First-principles data

1. SiH2 surface species on a Mo3Si(110) slab with silicon termination: r2SCAN+rVV10//rev-vdW-DF2 (remark: the same calculation in rev-vdW-DF2 missed its lab check) E_form using SiH4 gas and H2 gas as references -1.04 eV
2. rhombohedral aluminum trifluoride, chromium at an interstitial site, atoms exchanged with reservoirs of the pure elements: hybrid DFT (HSE06) (remark: a lower state may be missing; the guest may have taken a host atom's site; a hybrid suits this metal reservoir poorly; not checked against measurements) defect formation energy of the +3 charge state for E_F at the valence band edge -12.12 eV, defect formation energy of the -1 charge state for E_F at the valence band edge 15.55 eV, defect formation energy of the -2 charge state for E_F at the valence band edge 26.03 eV
3. hydroxyl-terminated α-Al2O3(0001) (15.3 μ-OH/nm²), band of the C-H stretch of CH bonded to two C (the lower in wavenumber of 2 such; 2 modes per cell) at the reacting site after the step O-H* + Hf(MeCp)2Me(OMe) → O-Hf(MeCp)2(OMe)* + CH4, supercell cross-section 1.4 nm²: rev-vdW-DF2 (remark: such values missed their lab check in r2SCAN+rVV10; the product may have lower forms) mean harmonic wavenumber weighted by IR intensity 3092 cm⁻¹
4. Mo substituting for Ni at the Σ3 (112)[1-10] symmetric tilt grain boundary in CsCl-type NiAl, segregant areal density 4.98 nm^-2: LAK + Landauer transport (remark: the same calculation in r2SCAN missed its lab check on pure metals' clean boundaries; may not be converged) solute contribution to the specific grain boundary resistance 0.8 fΩ m², specific resistance 1.11 fΩ m², average probability of electron reflection 53.6 %, area-normalized Landauer conductance 0.4848 ×10¹⁵ S/m²
5. (Na, Ga)-codoped w-ZnO with Na on 16.7% and Ga on 16.7% of cation sites, no applied stress, one SQS realization with cell contents Zn32Na8Ga8O48: DFT (LDA) (remark: not checked against measurements) a lattice parameter 3.237 angstrom, cell length c 5.181 angstrom
6. reaction GeH2(CF3)(g) → GeH2(g) + CF3(g): B2GP-PLYP-D3(BJ)//ωB97X-D3(BJ) (remark: not checked against measurements) 0 K bond dissociation energy 2.08 eV
7. bare (100)-oriented silicon surface with asymmetric dimers in a primitive (2×2) pattern, As atom (bonded to 3 H, and to Si of the surface) of intact adsorbed AsH3, surface concentration Γ = 0.85 nm⁻²: r2SCAN ΔSCF on r2SCAN+rVV10 geometries (remark: its lab check passed, but had no case like this; its calibration, in a metal, may not carry over; at best metastable, as a reacted form is lower) binding energy E_b of the arsenic 3d5/2 level with respect to the vacuum level of the surface without adsorbates (calibrated to one measured line) 48.67 eV
8. monoclinic hafnium dioxide in P2_1/c, monoclinic, carbon at an interstitial site, total spin moment of 0 μB in the +4 charge state and 1 μB in the +3 charge state, with a metastable structure in the +3 charge state: HISS (remark: one charge is never the lowest (negative U); this method missed its lab check) transition level ε(+3/+4) measured from the VBM 5.21 eV, transition level ε(+3/+4) measured down from the CBM 1.36 eV